F-Si(100) surface (2×1, 1 F on each dimer atom), etch step (*Si)2(*SiF)SiF → the surface without it + SiF2(g) (SiF2 leaving, with its neighbour's F; doped with P; P in place of a subsurface Si, two bonds from the site), 1.18 nm² cell / r²SCAN+rVV10 (remark: this method missed its lab check on barriers; a state is metallic, and so sensitive to the k-mesh; for the first to leave a perfect terrace; for very heavy doping, and the dopant's effect is uncertain by about 0.1 eV; the saddle may be that of another motion) / forward barrier height ΔE‡: 3.93 eV / activation energy E$_a$ of the reverse reaction from an intermediate: 0.98 eV / effective activation energy E$_a$,eff (largest rise from any state to any subsequent state, desorption included): 4.32 eV
[Zn(NH$_2$OH)$_3$(H$_2$O)$_3$]²⁺ complex in water, octahedral, singlet, ligand bound by 1 O on N and 2 amine N, protonated at O on N ×2 and amine N; ligand, in any protonation state: hydroxylamine / B3LYP-D4/C-PCM with no outer waters / harmonic frequency of the highest-energy normal mode: 3830 cm^-1
monoclinic P21/c ZrO$_2$ with 1.56% anion-site C doping and 1.56% of O sites vacant for charge compensation, stress-free, Zr32CO62 cell / HSE06 hybrid DFT / one third of the trace of the static dielectric tensor at fixed strain: 19.3 / smallest eigenvalue of the static ε$_r$ tensor at zero strain change: 16.8 / intermediate principal component of the static permittivity tensor (clamped): 20.1 / largest principal static dielectric constant at fixed strain: 21.1
SiH$_3$CH$_3$* → CH$_3$* + SiH$_3$* step on Si-terminated Mo$_3$Si(110) already holding 3.7 PF$_3$* per nm², 1.35 nm² cell / r²SCAN+rVV10//rev-vdW-DF2 (remark: the same calculation in rev-vdW-DF2 missed its lab check on clean surfaces' barriers; the layer rearranges into a higher form than its reference, and a lower one may exist) / activation barrier relative to the adsorbed reactant: 1.16 eV / reverse barrier height, E$_b$,rev, from products at infinite separation on the surface: 0.78 eV / apparent activation barrier, referenced to the gas-phase reactant: 0.05 eV / E$_{TS}$(covered) − E$_{TS}$(clean), both relative to the gas phase: 0.71 eV
HF$_2$⁻-induced splitting of the Si–N bond of the water-solvated silicon nitride cluster Si(NH$_2$)$_3$-NH$_2$, 4 further explicit waters, etchant at 1 mol/L, associative path / r²SCAN-D4/SMD//B3LYP-D4 (remark: this method missed its lab check; the change with temperature is unreliable; ωB97M-V's Si-N barriers are far below those from measured etch rates) / log10 k (Eyring, per bond, k in s⁻¹, 80 °C, 1 M etchant): 7.6
ordered inverse spinel dizinc stannate (space group P4$_1$22), Al atom occupying a Sn lattice site, with the pure elements as reservoirs / HSE06 hybrid DFT (remark: not checked against measurements) / E$_{form}$ (E$_F$ at midgap): -2.07 eV / stable charge state q at midgap E$_F$: -1 e / formation energy at the VBM for charge state +1: -2.46 eV / formation energy at the VBM for charge state -1: -0.41 eV
gaseous Cd2Br4 in the saturated vapor over solid CdBr2, layered structure, space group R-3m, 1 formula unit per primitive cell / r²SCAN-D4//rev-vdW-DF2 (remark: the same calculation in rev-vdW-DF2 missed its lab check on differences between like compounds; melting and decomposition are ignored; the volume may be wrong, to judge by measurements) / mole fraction x at the 1 Torr vapor-pressure temperature: 0.0094
AlN (wurtzite), Mg content 16.7% and Hf content 16.7% of cation sites, (0001) film at +3% biaxial strain, one quasi-random Al32Mg8Hf8N48 cell, lowest unconstrained path found for polarization reversal in 48 formula units / HSE06 on r²SCAN+rVV10 geometries (remark: not checked against measurements) / polarisation switching barrier: 46.0 meV per formula unit
wurtzite CdS (P63mc) with an I-for-S substitution level of 2.78%, 5.5×10²⁰ per cm³, periodic array of neutral dopants, at the undoped r2SCAN+rVV10 lattice, no spin-orbit coupling / LAK on r²SCAN geometries (remark: not checked against measurements) / impurity potential seen by electrons 0.85 eV from E$_C$ at a crystal momentum transfer of 0.47 Å⁻¹ (rms matrix element × V$_{cell}$): 41 eV Å³
hafnium zirconate (space group Pc), Y atom occupying a Hf lattice site neighboring an O-site vacancy, polar orthorhombic phase, Hf and Zr in alternate (001) planes, charge -1, on the O site with 2 Hf at 2.12 to 2.24 Å and 2 Zr at 2.15 to 2.26 Å, atom: O with 1 Zr at 2.05 Å, 1 Hf at 2.07 Å and 1 Y at 2.17 Å, 2.2 Å from the defect / HSE06 ΔSCF on r²SCAN geometries (remark: such values missed their lab check) / O 1s BE shift referenced to the same crystallographic site in the pristine host: -0.46 eV / O 1s core-level shift with respect to the site-averaged pristine bulk value: -0.70 eV
reaction Rh(EtCp)(chd)(g) + 13 HCOOH(g) → Rh(s) + 26 CO(g) + 43/2 H2(g), chd: 1,3-cyclohexadiene / CCSD(T) with measured sublimation enthalpies / heat of reaction at 298 K (ΔH): 18.72 eV
monoclinic zirconium(IV) oxide (space group P2$_1$/c), La atom occupying a Zr lattice site neighboring an Y atom occupying a Zr lattice site, charge 0 / r2SCAN meta-GGA / 2-atom average QTAIM charge for the lower-valued of 2 kinds of O site 3.2 Å from the defect centre: -1.36 e / Bader charge on a single O atom at 3.2 Å from the defect centre, the higher of 2 distinct values there: -1.29 e / net Bader charge of one oxygen atom located 3.4 Å from the centre of the defect: -1.29 e / net Bader charge of one oxygen atom located 3.6 Å from the centre of the defect: -1.38 e / O Bader charge averaged over 2 atoms located 4.0 Å from the center of the defect: -1.36 e / net Bader charge of one oxygen atom located 4.4 Å from the centre of the defect: -1.35 e